DFT results

compound	case	functional	remark	net spin on all the F atoms [electrons]	net spin on all the Ga atoms [electrons]	net spin on all the O atoms [electrons]	net spin on all the Zr atoms [electrons]
baddeleyite (zirconia)	complex formed by F replacing O and Ga replacing Zr, S = 1/2 center of charge +1 and roughly C1 symmetry, on the O site coordinated by 3 Zr at 2.09 Å on average	PBEsol on HSE06 geometries	a lower, rearranged state exists	0.00	-0.01	1.04	-0.03